Calculated properties

[r2SCAN+rVV10] MeSO3H adsorbed on Si(100)-(2×1), with one OH and one H on each dimer, and every OH on the same side of the row, non-dissociative adsorption, θ = 0.85 nm⁻² (remark: not checked against measurements; at best metastable, as a reacted form is lower in r2SCAN+rVV10): energy of adsorption, negative when adsorption is favorable = -0.95 eV
[rev-vdW-DF2] AlCl(ads) on NiAl(110) with Al/Ni termination (remark: this method missed its lab check): Ead (negative = bound) = -2.33 eV, reaction energy of formation from solid aluminum, gaseous HCl and gaseous H2 = -1.94 eV